Compound	Space group	System	Method	Remark	Result
zinc-blende InP	F-43m	P on In's site next to Sn on In's site, charge +1, atom: In with 4 P at 2.54 to 2.62 Å, 4.1 Å from the defect	DFT (r2SCAN)	-	Bader charge of In (ground state) 0.83 e; change in the Bader charge of In (from the perfect crystal) 0.01 e
interstitially incorporated Ta in amorphous Si₂N₂O	-	charge +3, Fermi level at mid-gap, mean over cells' lowest sites	DD-PBE0 on r2SCAN geometries	not checked against measurements; a learned potential made the glass; the guest binds to a flaw of the glass in some cells	solution energy (against a free Ta atom) -3.26 eV
bare Co(0001)	-	ordered monolayer of the amine C10H6F17N (R-NH2 → RNH2*, R = 1H,1H,2H,2H-perfluorodecyl), 3.17 molecules per nm², 1 per cell	rev-vdW-DF2	-	number of gauche bonds in the tails 0 per cell; mean number of bonds to the surface 1 per molecule; bond length from the molecule's N to the surface's Co 2.09 Å
ordered Hf₀.₅Zr₀.₅O₂	Pc	La–H complex (La(Zr)–Hᵢ), polar orthorhombic phase, Hf and Zr in alternate (001) planes, charge -1, spin 1/2, about C1 symmetry, nucleus: Hf with 7 O at 2.06 to 2.23 Å, 3.37 Å from the atom with the most spin	PBEsol on HSE06 geometries	hardly checked against measurements for such a metal; this charge is never the stable one; the isotropic part lacks core polarization	isotropic ¹⁷⁷Hf hyperfine coupling a 21.4 MHz; axial ¹⁷⁷Hf hyperfine coupling b (A∥ = a + 2b) -1.04 MHz
the reaction Si3H8* → SiH3SiHSiH3* + H* on Co/Si-terminated CoSi(100) precovered with 1.9 (EtCp) per nm²	-	1.56 nm² cell	r2SCAN+rVV10//rev-vdW-DF2	the same calculation in rev-vdW-DF2 missed its lab check on clean surfaces' barriers; the barrier may be too high, as the path starts above the reactants' lowest state; the slab's lower magnetic state isn't used; the clean surface's cell may differ in width; the clean surface's value is doubtful	energy of the transition state less that on the clean surface, both relative to the gas 0.87 eV
In in place of Zn at the 180° domain wall on (21-30) in wurtzite ZnO	-	an IDB* with a kink every 2½ cells, whose step moves those kinks, charge +1, one defect per 89 Å² of wall	LDA on r2SCAN+rVV10 geometries	not checked against measurements; uncorrected for its images' field, which can attract the wall	binding energy to the wall (positive if they attract) 0.029 eV; size of its energy difference between the two domains 0.001 eV
H₃O⁺-assisted B–O bond scission by aqueous H₃PO₄ in the BF₂–OSi(OH)₃ cluster model of borosilicate glass	-	3 further explicit waters, etchant at 1 mol/L, its parts already together, associative path	ωB97M-V/SMD//B3LYP-D4	this method missed its lab check	Gibbs energy of the reactant complex relative to the separated reactants (25 °C) 17.7 kJ/mol; Gibbs energy of the first transition state relative to the separated reactants (B-O forms and H transfer, 25 °C) 30.8 kJ/mol; Gibbs energy of the first intermediate relative to the separated reactants (adduct, 25 °C) -13.0 kJ/mol; Gibbs energy of the second transition state relative to the separated reactants (H transfer, 25 °C) 5.5 kJ/mol; Gibbs energy of the second intermediate relative to the separated reactants (adduct, 25 °C) -1.7 kJ/mol; Gibbs energy of the third transition state relative to the separated reactants (B-O breaks, 25 °C) 38.5 kJ/mol
alpha-Al2O3	R-3c	Cl on O's site next to Ge on Al's site, charge -1, spin 1/2, about C1 symmetry, nucleus: O with 3 Al at 1.78 to 1.88 Å, 2.87 Å from the atom with the most spin	hybrid DFT (HSE06)	-	net p spin on the atom (in its PAW sphere) 0.011 electrons
loss of one H atom from adsorbed CH₂C(O)CHCC to the Al/Ru-terminated RuAl(110) surface, leaving CHC(O)CHCC* and H*	-	-	harmonic transition-state theory on optB88-vdW//rev-vdW-DF2	the same calculation in rev-vdW-DF2 missed its lab check on barriers	log10 of the forward rate constant in s⁻¹ (200 °C) 5.1; log10 of the forward rate constant in s⁻¹ (300 °C) 6.5; log10 of the forward rate constant in s⁻¹ (400 °C) 7.5; log10 of the backward rate constant in s⁻¹ (300 °C, per site at unit coverages) 7.0
4H-silicon carbide	P6₃mc	As–Si complex (As(Si)–Si(C)), 4H polytype, charge 0, spin 1/2, on the hexagonal site of C and the quasi-cubic site of Si, about Cs symmetry, nucleus: C with 4 Si at 1.87 to 1.90 Å, 3.38 Å from the atom with the most spin	r2SCAN on HSE06 geometries	this charge is never the stable one; in a test radical the isotropic part was over 25% off the all-electron value	isotropic ¹³C hyperfine coupling a 30.2 MHz; axial ¹³C hyperfine coupling b (A∥ = a + 2b) 0.42 MHz
In-Ga-Zn oxide (amorphous, 2:3:1 metal atomic ratio)	-	O atom (bonded to 2 In, 1 Ga and 1 Zn at 1.87 to 2.24 Å), defect-free, quenched sample 7	DFT (r2SCAN)	such values missed their lab check; a learned potential made the glass	quadrupole coupling C_Q of ¹⁷O 4.06 MHz; field-gradient asymmetry η 0.48
O on C's site with added H near the interface of nitrided SiO2 on the polar faces of 4H-SiC	-	6.8 Å into the 4H-SiC from interface 1, the Si face, (0001), of 4H-SiC against nitrided SiO2	TASK	one site in one model; shallow levels aren't counted; the passivant doesn't stay bonded at the defect	stable charge with the Fermi level at the VBM of 4H-SiC 3 e; stable charge with the Fermi level at the CBM of 4H-SiC -1 e